AgCu2Ga [P-6m2] by mBEEF => ΔHf 0.0 eV per atom
ZrMo3S6Te2 [P3m1, trigonal] by rVV10 => lowest Γ-point phonon frequency excluding acoustic modes (imaginary reported as negative) 13.44 cm-1
GeSb2STe3 [R3m, rhombohedral] by rVV10 (remark: without LO-TO splitting) => ω_max(Γ) 195 cm-1
Zn2STe [P3m1], -1.5% uniaxial strain along [0001] by DFT-LDA => volume per atom 23 Å³ per atom
MgSeO4 [I-4], -1.5% biaxial strain in the (001) plane by DFT (PBEsol) => strain-induced change in total energy 0.396 meV atom⁻¹, average in-plane stress (tensile positive) -0.223 GPa
TiPdAl [P-62m, hexagonal] by DFT-LDA => average DOS within approximately ±0.2 eV of the Fermi level 0.754 states/eV per atom
RbSbO2 [C2/c, monoclinic] by LAK => computed electronic band gap 2.6 eV
InGa2AuAs4 [Pmm2, orthorhombic] by MACE-MPA-0 (machine-learned potential) => lowest Γ-point phonon frequency excluding acoustic modes (imaginary reported as negative) 43.43 cm-1
Nb3WNi2Al6 [R3m] by r2SCAN meta-GGA => ΔHf -0.5 eV per atom
InLuZn [P-62m, hexagonal] by DFT (PBEsol) (remark: without LO-TO splitting) => ω_max(Γ) 192 cm-1
GaAl2N2P [Cm], +2.4% biaxial strain in the (100) plane, other dimensions held by HSE06 hybrid DFT => computed minimum direct band gap 1.226 eV
barium yttrium oxide (BaY2O4) [Cmcm, orthorhombic], in the BaLa2O4 lattice by MACE-MPA-0 (machine-learned potential) => lowest Γ-point phonon frequency excluding acoustic modes (imaginary reported as negative) -150.5 cm-1